DFT results

When the gas-phase reaction CoCl(CO)4 → CoCl(CO)3 + CO is calculated with a collision-limit estimate on CCSD(T)//PBE0-D3(BJ) (remark: not checked against measurements; a ground state's spin is unsure; a large T1 diagnostic; at the collision or kT/h limit), the upper bound on log10(k∞/s⁻¹) at 200 °C is 13.0, the upper bound on log10(k∞/s⁻¹) at 300 °C is 13.1 and the upper bound on log10(k∞/s⁻¹) at 400 °C is 13.1.
When Al substituting for one Si atom at a depth of 4.6 Å in Si/Ti-terminated C54-TiSi₂(131) (lattice constants ordered a < b < c) is calculated with rev-vdW-DF2 (remark: this method missed its lab check on pure metals), the substitutional energy of Al at the Si site (μ_Al and μ_Si from the pure solids) is 0.40 eV.
When a Si3≡Si• dangling bond near the SiO₂/Si(001) interface, model 3 (Fermi level at the VBM of Si, H₂ molecules as reference, 0.9 Å into Si from interface 2) is calculated with HISS (remark: one site in one model; not checked against measurements), the ΔEf (q = +1) from the H-terminated site is 1.19 eV, the ΔEf (q = 0) from the H-terminated site is 1.17 eV and the ΔEf (q = -1) from the H-terminated site is 2.44 eV.
When one Au atom on free-standing monolayer 1H-MoS2 with a 21.8° tilt boundary of pentagons and heptagons, with S-S bonds (at the transition state for passing through) is calculated with r²SCAN+rVV10, the normal distance to the central plane of the 2D layer is 2.25 angstrom, the Au Bader charge is 0.30 e, the r_min(Au–S) is 2.37 angstrom, the r_min(Au–Mo) is 2.94 angstrom and the E_def(sheet) is 0.72 eV.
We ran r²SCAN+rVV10 on thiophene adsorbed on bare Rh(111) (non-dissociative adsorption, θ = 1.01 nm⁻²) (remark: at best metastable, as a reacted form is lower in r2SCAN+rVV10) and found that its adsorbate charge state from Bader charge analysis (net charge, electron gain negative) is -0.08 e and its adsorbate-induced work-function shift, Δφ is -1.02 eV.
When an O atom (bonded to 2 In and 1 Zn at 1.95 to 2.13 Å) in a-InGaZnO₄ at a low density of 5.24 g/cm³ (defect-free, melt-quenched sample 8) is calculated with HSE06 on r²SCAN geometries (remark: such values missed their lab check; a learned potential made the glass), the ¹⁷O C_Q is 5.21 MHz.
When W on Zr's site in monoclinic ZrO2 [P21/c] (in its lowest form at each charge) is calculated with DFT (r2SCAN) (remark: the supercell may bias an open shell's anisotropy; not checked against measurements), the formation energy shift per percent of tensile biaxial (001) strain, q = +1, at EF = EV is 124 meV/% and the strain sensitivity of the charged-state formation energy at the VBM, q = +1, uniaxial tensile stress along [100], signed per unit tensile strain is 63 meV/%.
When α-ThSi2-type SrSi₂ (r2SCAN lattice parameters and atomic positions) is calculated with LAK + Boltzmann transport with a constant mean free path (remark: the same calculation in r2SCAN missed its lab check), the apparent carrier concentration from the magnitude of the mean Hall coefficient at 295 K is 4.35 ×10²² cm⁻³ and the μH/λ at 295 K (mean free path λ in nm) is 0.578 cm²/Vs.